Computed values

* CuZrGeSi (space group P4/nmm, no. 129): DFT-r2SCAN electronic density of states near the Fermi level (within about 0.2 eV) 0.387 states/eV per atom
* Zn₄S₂SeTe (space group R3m, no. 160): DFT-r2SCAN electronic density of states near the Fermi level (within about 0.2 eV) 0.153 states/eV per atom
* PbHgAg₂S₂Te₂ (space group Fmm2, no. 42): DFT-HSE06 ΔHf -0.2 eV per atom
* Ga2AlN2Sb (space group P3m1): DFT-HSE06 ΔHf -0.4 eV per atom